Simulation summary

MACE-MPA-0 (machine-learned potential) run on Fe4PtNi3 in Cmmm, Zn substituting for Pt, 1 in 4 finished: substitution energy = 0.61 eV
DFT-PBEsol run on Ge11Si3 in #1, In atom occupying a Ge lattice site (site 6 of 11), 1 in 22 (remark: doubtful) finished: substitution energy = 0.65 eV